Simulation summary

formula & space group & system & functional & remark & vibrational energy ħω of P in the fixed host (lowest of three modes) [meV] & vibrational energy ħω of P in the fixed host (middle of three modes) [meV] & vibrational energy ħω of P in the fixed host (highest of three modes) [meV] \\
\hline
Os-Al compound OsAl & Pm$\bar{3}$m & P$_{i}$, energetically preferred site, P with 2 Al and 4 Os neighbors & DFT-r2SCAN & - & 62 & 62 & 65 \\
NiSi (nickel silicide) & Pnma & P$_{i}$, P replaces Si, displaced Si sits on a Ni site, displaced Ni goes off-lattice (lowest-energy site), 5 Ni/2 Si neighbours & DFT-r2SCAN & - & 35 & 42 & 50 \\
Pt & Fm$\bar{3}$m & P bound to a monovacancy, P at a site neighboring 8 Pt & DFT-r2SCAN & run without spin, though r2SCAN would give the crystal moments & 23 & 23 & 29 \\
Rh-Al compound RhAl & Pm$\bar{3}$m & P bound to the Rh vacancy, P coordination: 8 Al + 6 Rh & DFT-r2SCAN & - & 24 & 24 & 24 \\
TaSi2 & P6222 & P migration by the interstitial mechanism, on the way P takes a site of Si and pushes that atom out, at the highest saddle for diffusion along [001], P next to 4 Si and 5 Ta, host Si displaced off the lattice sites & DFT-r2SCAN & - & 26 & 40 & 47 \\